When Zn-substituted InSb (F-43m, 6.25% Zn occupancy on the In site, 9.0×10²⁰ cm⁻³) (ordered neutral dopants, r2SCAN+rVV10 lattice parameters of the pristine host, spin-orbit coupling neglected) is calculated with LAK on r2SCAN geometries (remark: not checked against measurements), the hole–dopant coupling strength (RMS matrix element × cell volume, Δk = 0.68 Å⁻¹, 0.27 eV from the VBM) is 41 eV Å³.